Calculated properties

orthorhombic BaO$_{6}$Cl$_{2}$ (space group Fdd2), S replacing O (site 2 of 3), 1 out of 24 | DFT (r2SCAN) (remark: doubtful: the cell isn't fully relaxed) | substitution energy: 2.41 eV
In8PAs6Sb (space group Fmm2), Ge substituting for In (next to 2 As, 1 P and 1 Sb), 1 in 16 | DFT (r2SCAN) (remark: doubtful) | substitution energy: 1.30 eV
Sr2Pd4InAs3 (space group C222), Na substituting for Sr, 1 in 6 | DFT (PBEsol) | substitution energy: 1.91 eV
vanadium(IV) oxide(R), Cd replacing vanadium, 1 out of 8 | OFR2 (remark: doubtful: it includes the strain energy of another functional's geometry) | substitution energy: 4.60 eV
Sc3Ni8In (space group R3m), Ga substituting for In, 1 in 4 | DFT (PBEsol) | substitution energy: -0.18 eV
chalcopyrite silver aluminum diselenide, S replacing Se, 1 out of 16 | hybrid DFT (HSE06) | substitution energy: -0.24 eV
orthorhombic Sr$_{2}$Fe$_{3}$O$_{3}$Se$_{2}$ (space group Pbam), Sb replacing Se, 1 out of 8 | WC (remark: doubtful: it includes the strain energy of another functional's geometry) | substitution energy: 2.14 eV
orthorhombic Ca$_{3}$SiO (space group Imma), Ta replacing Ca (10-fold site), 1 out of 18 | PET-OMat-S (machine-learned potential) | substitution energy: 3.56 eV